DFT results

At the DFT (r2SCAN) level, Ir substituting for Hf in monoclinic HfO2 (P21/c, #14) (net spin moment: 0 μB for charge -1, 1 μB for charge -2) (remark: a lower electronic state was found; one charge is never the lowest (negative U); such energies were too low in their lab check) shows a vertical absorption energy for exciting an electron from the defect at charge -2 to the conduction band of 3.83 eV.